DFT results

With PBE+D3(BJ), we obtain for CuSn3O4 in P4mm (+0.8% biaxial strain in the (001) plane) a theoretical band gap of 0.00 eV.
With PET-OMat-S (machine-learned potential), we obtain for NbSi3CGe3 in R3m a V/N of 18.7 Å³ per atom.
With DFT-PBE, we obtain for HfTaVC3 in C2/c an E_f of -0.64 eV/atom.
Calculations on HfTaAlC in P-3m1, no. 164 (uniaxially strained by +2.4% along [0001]) with DFT (LDA) yield an electronic density of states near the Fermi level (within about 0.2 eV) of 0.342 states/eV per atom.
With DFT-PBEsol, we obtain for Sr4RhSbO8 in C2/m, no. 12 a V/N of 14.1 Å³ per atom.
With GFN1-xTB (tight binding), we obtain for ordered Ge0.25Si0.75 in P-4m2, no. 115 (under biaxial strain of -3% in the (001) plane) a V/N of 21.8 Å³ per atom.
Calculations on VPtS4 in P2/m with PBE+D3(BJ) yield an E_f of -0.61 eV/atom.
Calculations on Ba3Zr2S4Te3 in I4mm, no. 107 (at 2 GPa) with DFT-PBE yield a V/N of 30.8 Å³ per atom.
Calculations on GePb4C in Cm, no. 8 with DFT-PBE (remark: doubtful: it includes the strain energy of another functional's geometry) yield an E_f of 0.57 eV/atom.
Calculations on Ta3W5 in Pmmm with DFT (LDA) (remark: without LO-TO splitting) yield a highest Γ-point phonon frequency of 222 cm^-1.
With DFT-PBE, we obtain for CdMnTi2O6 in R3, no. 146 ((0001) plane strained biaxially by +1.5%, remaining dimensions unchanged) a largest atomic spin magnetic moment of 4.053 μB, an E_strain of 6.242 meV per atom and a mean in-plane stress σ_∥ (positive = tensile) of 5.873 GPa.
Calculations on CdScInO4 in R3m (+1.5% uniaxial strain along [0001]) with PBE0 yield a theoretical band gap of 3.20 eV.
Calculations on CaPbZr2O6 in Pmm2, no. 25 with HSE06@PBE yield a theoretical smallest valence-to-conduction band gap at the same k-point of 4.680 eV.
Calculations on hexagonal K3Sb (under biaxial strain of +1% in the (0001) plane) with DFT-PBEsol yield an E_strain of 0.842 meV per atom and a mean in-plane stress σ_∥ (positive = tensile) of 0.334 GPa.
Calculations on ScBAs2 in P3m1, no. 156 with DFT (LDA) yield a V/N of 17.3 Å³ per atom.
Calculations on BaSrZr2O6 in P4/mmm, no. 123 with DFT-PBE yield an average electron effective mass of 0.51 mₑ.